Calculations on In4YGaAl6N12 [P1, No. 1] with PBEsol yield a bulk elastic modulus of 164 GPa.
Experiment gives Ge (Fd-3m) a bulk modulus of 75.8 GPa. With GFN1-xTB (tight binding), we obtain for Ge a bulk elastic modulus of 69 GPa.
Calculations on InGaS3 [Cm] with PET-OMat-S (machine-learned potential) yield a bulk elastic modulus of 23 GPa.
Calculations on Ca3Ag3As2P [P-62c, No. 190] with PET-OMat-S (machine-learned potential) yield a bulk elastic modulus of 61 GPa.
Calculations on ordered Ga0.8Al0.2As [R3m, No. 160] with PET-OMat-S (machine-learned potential) yield a bulk elastic modulus of 61 GPa.
With PET-OMat-S (machine-learned potential), we obtain for InGaAl2P3As [Pmm2, No. 25] a bulk elastic modulus of 71 GPa.
Calculations on Cs2SnGeBr3Cl3 [Pmmm, No. 47] with PET-OMat-S (machine-learned potential) yield a bulk elastic modulus of 23 GPa.
Calculations on NaAgLi2Se2 [P-4m2] with PET-OMat-S (machine-learned potential) yield a bulk elastic modulus of 35 GPa.